Calculated properties

Ga₂TeSe, freestanding sheet by DFT-LDA → formation enthalpy -0.36 eV per atom
NiSn [P63/mmc] by optB88-vdW (remark: doubtful: it includes the strain energy of another functional's geometry) → formation enthalpy -0.25 eV per atom; vs expt.: NiSn (phase not stated): formation enthalpy -62.7 kJ/mol (298 K)
CoNiAsP [P3m1], 3 + 3 superlattice by SevenNet-0 (machine-learned potential) → formation enthalpy -0.42 eV per atom
In₂PBr [Pmn2₁] by revTPSS (remark: doubtful: it includes the strain energy of another functional's geometry) → formation enthalpy -0.21 eV per atom